Within ωB97M-V//r²SCAN+rVV10, the reaction SiH4(g) + Cl* → SiH3* + HCl(g) (exchange with a surface group; the two bonds swap partners) at a surface Si atom that is rebonded to a step on Cl-terminated Si(001)-(2×1) with rebonded SB steps (4.73 nm² surface cell) (remark: not checked against measurements) is found to have an adsorption energy before reaction (negative if bound) of -0.33 eV, a reaction energy from separated reactants to separated products of 0.61 eV, an energy change from separated reactants to products still adsorbed on the surface of 0.50 eV and a product desorption energy of 0.11 eV.
Within rev-vdW-DF2//r²SCAN+rVV10, the etch step (*O)2SiF2 + FNO(g) → (*O)SiF3 + *ONO (FNO breaking the Si-O back bond) on α-quartz SiO₂(0001) surface with 9.7 geminal OH groups per nm² (1.44 nm² surface cell) (remark: not checked against measurements) is found to have a reactant adsorption energy (negative if bound) of -0.39 eV, a reaction energy from separated reactants to product of 0.54 eV and a reaction energy E_rxn of product formation at the best site located, referenced to infinitely separated reactants of 0.47 eV.